[PET-OMat-S (machine-learned potential)] tetragonal Al₃In (space group No. 139), +2% biaxial strain parallel to (001), zero out-of-plane strain: lowest Γ-point phonon frequency excluding acoustic modes (imaginary reported as negative) = 108.7 cm⁻¹
[PBE+D3(BJ)] α-stannous oxide, +3.6% biaxial strain parallel to (001), zero out-of-plane strain: lowest Γ-point phonon frequency excluding acoustic modes (imaginary reported as negative) = 100.2 cm⁻¹
[PET-OMAD-S (machine-learned potential)] beta-tin Si (space group I41/amd), +1.2% uniaxial strain along [110]: lowest Γ-point phonon frequency excluding acoustic modes (imaginary reported as negative) = 136.7 cm⁻¹
[rVV10] α-germanium monoselenide (space group No. 62), +2% biaxial strain parallel to (100): lowest Γ-point phonon frequency excluding acoustic modes (imaginary reported as negative) = 24.17 cm⁻¹
[MACE-MPA-0 (machine-learned potential)] orthorhombic yttrium tantalate (space group No. 60): lowest Γ-point phonon frequency excluding acoustic modes (imaginary reported as negative) = 53.95 cm⁻¹
[GGA-PBEsol] K2SbNbO6 (space group Fm-3m): lowest Γ-point phonon frequency excluding acoustic modes (imaginary reported as negative) = 142.1 cm⁻¹, mean electronic dielectric constant ε_∞ = 4.848, orientationally averaged refractive index in the long-wavelength limit = 2.202, refractive index difference n_e − n_o = 0.000
[r²SCAN] rutile-type tungsten dioxide: lowest Γ-point phonon frequency excluding acoustic modes (imaginary reported as negative) = 132.1 cm⁻¹
[revPBE] cubic Al₃GaN₄ (space group No. 221), at 8 GPa: lowest Γ-point phonon frequency excluding acoustic modes (imaginary reported as negative) = 226.4 cm⁻¹
[PET-OMat-S (machine-learned potential)] In3GaAsBi3 (space group Pmm2): lowest Γ-point phonon frequency excluding acoustic modes (imaginary reported as negative) = 21.31 cm⁻¹
[GGA-PBEsol] orthorhombic GeHf₂O₆ (space group No. 21): lowest Γ-point phonon frequency excluding acoustic modes (imaginary reported as negative) = -29.19 cm⁻¹
[MACE-MPA-0 (machine-learned potential)] AlB2-type ThAl₂, uniaxial [0001] strain of +1.2%: lowest Γ-point phonon frequency excluding acoustic modes (imaginary reported as negative) = 140.1 cm⁻¹
[revPBE] trigonal lutetium(III) oxide (space group No. 164): lowest Γ-point phonon frequency excluding acoustic modes (imaginary reported as negative) = 97.60 cm⁻¹